Relaxed structures from a DFT study of a vacancy of O next to a vacancy of O in BeO (P63mc)

They can include metastable forms, forms that only their symmetry keeps from distorting, and reference structures, such as a clean host or a free molecule. Many lattices were held, and may come from another functional. Learned potentials proposed many of the starting structures, and made any amorphous part.

A supercell with the defect (112 Be and 110 O atoms, charge -2), relaxed in r2SCAN:
222
Lattice="-1.3454 -11.6513 4.3706 -9.4176 -6.9908 -4.3706 9.4176 2.3303 -8.7411" pbc="T T T"
O 0.007 -7.762 -11.458
O -1.333 -5.441 -11.462
O 1.368 -5.43 -11.473
O 2.696 -3.135 -11.519
Be 0.032 -6.208 -10.922
Be 1.394 -3.891 -10.927
O -1.337 -13.209 -9.271
O 0.006 -10.873 -9.273
O -1.338 -8.544 -9.276
O 1.353 -8.538 -9.27
O -2.683 -6.212 -9.286
O 0.005 -6.21 -9.274
O 2.673 -6.21 -9.265
Be 4.036 -5.134 -9.291
O 1.373 -3.883 -9.277
O 5.368 -1.583 -9.292
Be -1.336 -14.764 -8.74
Be 0.007 -12.434 -8.741
Be -1.346 -10.101 -8.737
Be 1.351 -10.089 -8.741
Be -2.689 -7.772 -8.748
Be 0.012 -7.762 -8.741
Be 2.711 -7.722 -8.726
Be -1.332 -5.438 -8.744
Be 1.383 -5.435 -8.73
Be 0.028 -3.114 -8.737
Be 2.77 -3.147 -8.73
Be 5.303 -3.147 -8.73
Be 4.036 -0.809 -8.748
Be 6.714 -0.8 -8.745
Be 8.079 1.546 -8.741
Be 4.037 -3.957 -7.178
O -1.336 -14.765 -7.089
O -2.68 -12.431 -7.072
O 0.012 -12.443 -7.091
O 2.691 -12.441 -7.105
O -4.016 -10.094 -7.07
O -1.335 -10.101 -7.084
O 1.348 -10.106 -7.089
O 4.034 -10.105 -7.088
O -5.381 -7.769 -7.119
O -2.68 -7.764 -7.104
O 0.003 -7.769 -7.087
O 2.687 -7.781 -7.071
O 5.383 -7.78 -7.072
O -4.026 -5.431 -7.122
O -1.341 -5.435 -7.095
O 1.342 -5.437 -7.074
O 6.731 -5.436 -7.075
O -0.007 -3.106 -7.086
O 2.638 -3.087 -7.073
O 5.435 -3.087 -7.073
O 8.082 -3.106 -7.085
O 4.036 -0.785 -7.094
O 6.73 -0.776 -7.094
O 4.036 -5.486 -6.907
Be -2.675 -15.539 -6.554
Be 1.37 -13.264 -6.572
Be -4.037 -13.207 -6.552
Be -1.335 -13.215 -6.553
Be -5.382 -10.876 -6.579
Be 0.008 -10.889 -6.556
Be 2.692 -10.892 -6.56
Be -4.033 -8.547 -6.571
Be -1.343 -8.545 -6.555
Be 1.352 -8.546 -6.553
Be -5.382 -6.21 -6.605
Be -2.686 -6.215 -6.57
Be 0.01 -6.211 -6.552
Be -1.342 -3.882 -6.556
Be 8.077 -1.554 -6.557
Be 6.737 0.771 -6.563
Be -2.69 -10.872 -6.546
Be 4.035 -8.539 -6.55
Be 2.715 -6.202 -6.531
Be 5.357 -6.201 -6.531
Be 1.355 -3.889 -6.536
Be 6.719 -3.888 -6.536
Be 2.692 -1.573 -6.545
Be 5.381 -1.573 -6.545
O -5.382 -6.177 -5.005
O -5.378 -15.532 -4.909
O -2.679 -15.535 -4.903
O -6.732 -13.204 -4.896
O -4.031 -13.205 -4.895
O -1.339 -13.21 -4.9
O 1.36 -13.235 -4.921
O -5.382 -10.871 -4.907
O -2.689 -10.874 -4.894
O 0.003 -10.887 -4.904
O 2.69 -10.89 -4.906
O 5.379 -10.887 -4.906
O 1.339 -8.556 -4.898
O 4.035 -8.552 -4.893
O 6.731 -8.555 -4.9
O -6.735 -8.542 -4.948
O -4.028 -8.542 -4.948
O -1.349 -8.546 -4.906
O -2.687 -6.214 -4.93
O -0.009 -6.218 -4.898
O 2.665 -6.233 -4.859
O 5.407 -6.233 -4.859
O -1.35 -3.884 -4.905
O 1.334 -3.889 -4.888
O 6.739 -3.89 -4.888
O 2.685 -1.547 -4.903
O 5.388 -1.547 -4.903
O 4.036 -3.875 -4.753
Be -5.375 -17.088 -4.388
Be -6.728 -14.754 -4.375
Be -4.027 -14.756 -4.372
Be 0.014 -12.451 -4.373
Be -5.381 -12.415 -4.373
Be -2.687 -12.424 -4.365
Be -6.713 -10.071 -4.368
Be -4.05 -10.072 -4.368
Be -1.349 -10.099 -4.369
Be 1.345 -10.108 -4.373
Be 4.035 -10.106 -4.373
Be -8.046 -7.765 -4.375
Be -2.717 -7.765 -4.375
Be -0.008 -7.77 -4.368
Be 2.686 -7.768 -4.36
Be 5.387 -7.768 -4.359
Be -5.381 -7.742 -4.375
Be -6.716 -5.452 -4.399
Be -4.047 -5.452 -4.399
Be -1.355 -5.443 -4.369
Be 1.344 -5.44 -4.356
Be 4.037 -5.408 -4.4
Be 6.728 -5.441 -4.357
Be -2.697 -3.11 -4.372
Be 0.001 -3.111 -4.367
Be 2.719 -3.128 -4.372
Be 5.353 -3.129 -4.372
Be 4.036 -0.787 -4.384
O -4.042 -5.465 -2.778
O -6.726 -14.754 -2.727
O -4.034 -14.753 -2.723
O -8.066 -12.417 -2.714
O -5.38 -12.418 -2.718
O -2.695 -12.416 -2.715
O -0.002 -12.424 -2.722
O -6.709 -10.066 -2.72
O -4.053 -10.066 -2.72
O -1.353 -10.091 -2.72
O 1.343 -10.102 -2.722
O 4.039 -10.104 -2.722
O -2.713 -7.759 -2.732
O -0.012 -7.769 -2.717
O 2.687 -7.779 -2.707
O 5.388 -7.781 -2.706
O 4.037 -5.459 -2.688
O -1.356 -5.441 -2.718
O 1.335 -5.439 -2.701
O -2.702 -3.121 -2.723
O -0.011 -3.108 -2.715
O 2.67 -3.103 -2.699
O 1.335 -0.772 -2.734
Be -5.382 -6.558 -2.448
Be -8.075 -15.534 -2.196
Be -5.38 -15.534 -2.196
Be -9.415 -13.198 -2.183
Be -6.723 -13.195 -2.187
Be -4.038 -13.195 -2.185
Be -1.347 -13.203 -2.187
Be -0.01 -10.876 -2.191
Be 2.69 -10.886 -2.194
Be -8.049 -10.845 -2.179
Be -5.381 -10.843 -2.182
Be -2.714 -10.845 -2.18
Be -1.377 -8.536 -2.181
Be 1.337 -8.545 -2.187
Be 4.038 -8.548 -2.186
Be -6.617 -8.433 -2.192
Be -4.146 -8.433 -2.193
Be -2.739 -6.22 -2.185
Be -0.014 -6.212 -2.18
Be 2.693 -6.213 -2.182
Be -4.061 -3.942 -2.202
Be -1.357 -3.893 -2.185
Be 1.344 -3.879 -2.174
Be -0.002 -1.555 -2.185
Be 2.688 -1.555 -2.201
O -9.421 -17.866 -0.559
O -8.072 -15.528 -0.554
O -5.379 -15.528 -0.555
O -6.724 -13.202 -0.537
O -4.038 -13.202 -0.534
O -1.352 -13.204 -0.536
O -5.382 -10.867 -0.527
O -2.699 -10.868 -0.531
O -0.009 -10.871 -0.544
O 2.69 -10.871 -0.548
O -4.018 -8.539 -0.525
O -1.35 -8.537 -0.533
O 1.34 -8.539 -0.54
O -2.717 -6.212 -0.536
O -0.01 -6.211 -0.529
O -1.349 -3.887 -0.532
O 1.343 -3.881 -0.523
O 0.003 -1.555 -0.536
Be -6.726 -14.763 -0.011
Be -5.382 -12.414 0.001
Be -2.696 -12.419 -0.001
Be -0.001 -12.43 -0.007
Be -4.057 -10.051 0.014
Be -1.36 -10.089 -0.004
Be 1.337 -10.096 -0.018
Be -2.728 -7.764 0.011
Be -0.012 -7.764 -0.001
Be -1.371 -5.443 0.005
Be 1.341 -5.43 0.006
Be 0.002 -3.106 0.004
O -1.352 -10.095 1.647
O 1.335 -10.091 1.619
O 0 -7.763 1.649
O -2.695 -12.434 1.652
Be -4.043 -13.218 2.183
Be -2.699 -10.874 2.187
Be -0.006 -10.874 2.171
Be -1.355 -8.54 2.188
